DFT results

Sc<sub>2</sub>Mn<sub>3</sub>Fe (R-3m) | SevenNet-0 (machine-learned potential) | C44 46.85 GPa | VRH Poisson's ratio 0.368 | polycrystalline P-wave velocity 5.912 km/s | aggregate shear-wave velocity V<sub>S</sub> 2.705 km/s | θ<sub>D</sub>^el 377.7 K
InCl (Cmcm), +1.5% biaxial strain in the (001) plane, other dimensions held | DFT-r2SCAN | calculated bandgap 1.55 eV
Ca<sub>2</sub>CrO<sub>4</sub> (I4/mmm) | LDA+U | D(E) averaged from about 0.2 eV below to about 0.2 eV above E<sub>F</sub> 0.282 states/eV per atom | spin polarization ratio near the Fermi energy 100 % | highest spin moment of any atom 1.946 μ_B
KIn<sub>2</sub>TaSe<sub>4</sub> (I-42m) | N12 | relative permittivity ε<sub>r</sub> (electronic contribution, averaged over directions) 7.221 | n<sub>∞</sub> (orientational average) 2.687